Task: estimate the HSE06 result for TaMoB (space group Cmcm).
Answer: N(E) within ~0.2 eV of E_F 0.258 states/eV per atom

Task: estimate the vdW-DF3-opt1 result for the (1 1 0) facet of Ca3ZrPd4 (space group P4/mmm) (slab thickness = 12.0 Å) (remark: doubtful).
Answer: N(E) within ~0.2 eV of E_F 0.545 states/eV per atom

Task: estimate the HISS result for the (100) surface of NbWMo4 (space group Cmm2) (6.3 Å film).
Answer: N(E) within ~0.2 eV of E_F 0.578 states/eV per atom

Q: What does PBEsol give for the (1 0 0) facet of CaLa2Pt2 (space group P4/mbm) (slab thickness = 4.0 Å)?
A: The N(E) within ~0.2 eV of E_F is 1.182 states/eV per atom.

Task: estimate the HSE06 result for the (1 0 0) facet of Mn3Zn2Ga2 (space group C2/m) (slab thickness = 9.0 Å).
Answer: N(E) within ~0.2 eV of E_F 0.374 states/eV per atom, spin polarization near E_F -29.59 % and largest atomic spin magnetic moment 3.977 Bohr magnetons

Task: estimate the HSE06 result for LaRhGa (space group P-62m).
Answer: N(E) within ~0.2 eV of E_F 0.683 states/eV per atom

Task: estimate the PBEsol result for CrPt (space group P4/mmm) (remark: not the ground state).
Answer: N(E) within ~0.2 eV of E_F 1.063 states/eV per atom, Fermi velocity averaged over the Fermi surface 3.614 10⁵ m/s, spin polarization near E_F 30.38 % and largest atomic spin magnetic moment 0.721 Bohr magnetons
Experiment gives CrPt (CuAu (L1_0) type, P4/mmm) an ordered moment of 2.24 μB (for Cr, 298 K, neutron diffraction).

Q: What does optB88-vdW give for Y2Rh2Zn (space group C2/c)?
A: The N(E) within ~0.2 eV of E_F is 0.531 states/eV per atom.

Q: What does r²SCAN+D3(BJ)-ATM+SOC give for the (1 1 0) facet of TaPtCuZn (space group F-43m) (slab thickness = 13.0 Å)?
A: The N(E) within ~0.2 eV of E_F is 0.547 states/eV per atom.

Q: What does HSE06 give for the (1 1 0) facet of V4CrMn (space group P4/mmm) (slab thickness = 6.1 Å)?
A: The N(E) within ~0.2 eV of E_F is 0.888 states/eV per atom.

Task: estimate the LDA result for Ti3Te4 (space group C2/m).
Answer: N(E) within ~0.2 eV of E_F 0.852 states/eV per atom

Task: estimate the optPBE-vdW result for the (110) surface of TaAu5 (space group C2/m) (11.1 Å film).
Answer: N(E) within ~0.2 eV of E_F 0.505 states/eV per atom

Task: estimate the LDA result for FeRhCoGa (space group F-43m).
Answer: N(E) within ~0.2 eV of E_F 0.913 states/eV per atom, Fermi velocity averaged over the Fermi surface 2.308 10⁵ m/s, spin polarization near E_F -50.45 % and largest atomic spin magnetic moment 2.872 Bohr magnetons

Q: What does r²SCAN+D3(BJ) give for the (10-10) facet of Mg3Y3CuGe2 (space group P-62m) (slab thickness = 18.6 Å)?
A: The N(E) within ~0.2 eV of E_F is 0.367 states/eV per atom.

Q: What does HSE06 give for the (1 0 0) facet of ZrRh2 (space group Pnma) (slab thickness = 5.5 Å)?
A: The N(E) within ~0.2 eV of E_F is 0.502 states/eV per atom.

Q: What does rVV10 give for a sheet of Ta2W3S10 (space group Cm) (1 layer)?
A: The N(E) within ~0.2 eV of E_F is 0.351 states/eV per atom.